First-principles data

r2SCAN gives a phosphorus-on-aluminum substitution (P$_{\mathrm{Al}}$) in Al$_{8}$SbAs$_{7}$ (F$\bar{4}$3m) (ordered alloy, 16e site, 3 As + 1 Sb neighbours at a mean 2.49 Å) a Bader charge of the P atom (defect charge +2) of -0.23 e, a Bader charge of the P atom (defect charge +1) of -0.16 e and a Bader charge of the P atom (defect charge 0) of -0.09 e.